Simulation summary

Compound  Case  Functional  Remark  Result
amorphous 2:3:1 indium-gallium-zinc oxide  Ga atom (bonded to 4 O; 3.40 Å from the defect) at an O vacancy (charge +2; the missing O was bonded to 2 In and 1 Ga; nearest metals In at 2.1 Å, In at 2.4 Å, Ga at 2.8 Å, Ga at 3.1 Å and Zn at 3.3 Å)  HSE06 on r2SCAN geometries  such values missed their lab check; a learned potential made the glass; includes a lasting rearrangement of the glass  quadrupole coupling C_Q of ⁷¹Ga 16.4 MHz
amorphous Ga-Zn-O with Ga:Zn = 5:1  Ga atom (bonded to 5 O; 3.32 Å from the defect) at interstitial H (charge -1; as H on metal; nearest metals Ga at 1.5 Å, Ga at 2.5 Å, Ga at 2.8 Å, Ga at 2.9 Å and Ga at 2.9 Å)  r2SCAN  such values missed their lab check; a learned potential made the glass; usually not the lowest form at this charge; includes a lasting rearrangement of the glass  quadrupole coupling C_Q of ⁷¹Ga -23.1 MHz; field-gradient asymmetry η 0.48
amorphous Ga2O3  Ga atom (bonded to 3 O; to 4 O without the defect; 2.30 Å from the defect) at an O vacancy holding two H (charge +2; as one H on metal and a hydroxyl; the missing O was bonded to 3 Ga; nearest metals Ga at 1.8 Å, Ga at 1.8 Å, Ga at 2.3 Å, Ga at 2.9 Å and Ga at 3.3 Å)  LAK on r2SCAN geometries  such values missed their lab check; a learned potential made the glass  quadrupole coupling C_Q of ⁷¹Ga 58.4 MHz
amorphous Ga-Zn-O with Ga:Zn = 2:1  Ga atom (bonded to 5 O; to 4 O without the defect; 3.75 Å from the defect) at an O vacancy (charge +2; the missing O was bonded to 2 Ga and 1 Zn; nearest metals Ga at 1.9 Å, Ga at 2.2 Å, Zn at 2.5 Å, Ga at 3.4 Å and Ga at 3.5 Å)  LAK on r2SCAN geometries  such values missed their lab check; a learned potential made the glass  quadrupole coupling C_Q of ⁷¹Ga -8.9 MHz
amorphous In-Ga-O with In:Ga = 1:5  Ga atom (with a share of the trapped electrons; neighbours O at 1.87, 1.88 and 1.93 Å; nearest metal Ga at 2.41 Å; 3.5 Å from the defect) at interstitial H (charge -1; as a hydroxyl; nearest metals Ga at 2.3 Å, Ga at 2.5 Å, Ga at 2.6 Å, Ga at 2.7 Å and Ga at 2.9 Å)  r2SCAN  such values missed their lab check; a learned potential made the glass; metals trap two of the electrons, and in HSE06 such forms are almost never as stable as charge +1; includes a lasting rearrangement of the glass  quadrupole coupling C_Q of ⁷¹Ga -19.8 MHz; field-gradient asymmetry η 0.65
amorphous In-Ga-Zn oxide (In:Ga:Zn = 3:1:1)  Ga atom (bonded to 4 O; to 5 O without the defect; 3.91 Å from the defect) at an O vacancy (charge 0; the missing O was bonded to 2 In and 2 Zn; nearest metals In at 1.6 Å, In at 1.8 Å, Zn at 2.3 Å, Zn at 2.5 Å and Zn at 3.2 Å)  HSE06 on r2SCAN geometries  such values missed their lab check; a learned potential made the glass; includes a lasting rearrangement of the glass  quadrupole coupling C_Q of ⁷¹Ga -28.1 MHz
amorphous 1:4:1 indium-gallium-zinc oxide  Ga atom (bonded to 4 O at 1.80 to 1.85 Å), defect-free, melt-quenched sample 3  HSE06 on r2SCAN geometries  such values missed their lab check; a learned potential made the glass  quadrupole coupling C_Q of ⁷¹Ga -10.3 MHz
amorphous 1:3:2 indium-gallium-zinc oxide  Ga atom (bonded to 5 O at 1.84 to 2.08 Å), defect-free, melt-quenched sample 6  r2SCAN  such values missed their lab check; a learned potential made the glass  quadrupole coupling C_Q of ⁷¹Ga -19.7 MHz; field-gradient asymmetry η 0.56
amorphous Ga-Zn-O with Ga:Zn = 1:1  Ga atom (bonded to 4 O; 3.17 Å from the defect) at interstitial H (charge +1; as a hydroxyl; nearest metals Zn at 2.2 Å, Zn at 2.5 Å, Ga at 2.7 Å, Zn at 2.7 Å and Ga at 2.8 Å)  r2SCAN  such values missed their lab check; a learned potential made the glass; includes a lasting rearrangement of the glass  quadrupole coupling C_Q of ⁷¹Ga -26.7 MHz; field-gradient asymmetry η 0.46
amorphous In-Ga-O with In:Ga = 1:2  Ga atom (bonded to 5 O; 3.57 Å from the defect) at interstitial H (charge -1; as H on metal; nearest metals In at 1.8 Å, Ga at 2.3 Å, Ga at 2.5 Å, In at 3.0 Å and In at 3.1 Å)  LAK on r2SCAN geometries  such values missed their lab check; a learned potential made the glass; usually not the lowest form at this charge  quadrupole coupling C_Q of ⁷¹Ga -14.2 MHz
amorphous Ga-Zn-O with Ga:Zn = 1:2  Ga atom (bonded to 4 O; 3.42 Å from the defect) at interstitial H (charge -1; as H on metal; nearest metals Zn at 1.6 Å, Zn at 1.8 Å, Ga at 3.2 Å, Ga at 3.4 Å and Zn at 3.5 Å)  r2SCAN  such values missed their lab check; a learned potential made the glass; usually not the lowest form at this charge; includes a lasting rearrangement of the glass  quadrupole coupling C_Q of ⁷¹Ga 9.2 MHz; field-gradient asymmetry η 0.81
amorphous 3:2:1 indium-gallium-zinc oxide  Ga atom (bonded to 4 O at 1.83 to 1.89 Å) (the lower in coupling of 2 such), defect-free, melt-quenched sample 7  r2SCAN  such values missed their lab check; a learned potential made the glass  quadrupole coupling C_Q of ⁷¹Ga -13.6 MHz; field-gradient asymmetry η 0.58